DFT-HSE06 predicts that trigonal InAl2N3 (P-3m1, #164) (pressure: 9 GPa) has a computed smallest direct gap of 4.583 eV.
r2SCAN+rVV10 predicts that rhombohedral ordered CdSe0.5Te0.5 (R3m, #160) (uniaxial [0001] strain of +1%) has a computed smallest direct gap of 0.552 eV.
CAM-B3LYP predicts that Ag2ScF5 (Immm) has a computed smallest direct gap of 6.808 eV.
DFT-HSE06 predicts that orthorhombic Al3GaC2O2 (Fmm2, #42) (uniaxial [010] strain of +0.8%) has a computed smallest direct gap of 2.300 eV, an energy relative to the unstrained cell of 0.515 meV/atom and a uniaxial stress, positive in tension of 1.816 GPa.